Calculated properties

* Hf2 S5 Se3 Zr2, two-dimensional structure: HSE06 electron affinity 5.0 eV
* wurtzite SiGe [P63mc], (11-20) surface, 9.9 Å film, hydrogen-capped: r2SCAN electron affinity 3.2 eV
* Al2 Ge1 O7 Si1 [Cm], (0 1 0) slab, 7.8 Å film: PBEsol electron affinity 4.5 eV
* hafnium silicate [I4₁/amd], (1 1 0) slab, 7.0 Å film: r²SCAN+D3(BJ)-ATM electron affinity 3.3 eV
* Bi2Se3, neutral Se vacancy (3-fold site) in a sheet, 35-atom cell: PBE+D3 electron affinity 4.9 eV
* 1T-SnSSe, two-dimensional structure, 3 layers: PBE+D3(BJ) (remark: doubtful) electron affinity 5.7 eV
* wurtzite aluminum phosphide [P6₃mc], (11-20) slab, 3.9 Å film: LDA electron affinity 4.0 eV
* PbCdTe2 [R3m], sheet, 1 layer: r2SCAN (remark: doubtful) electron affinity 4.3 eV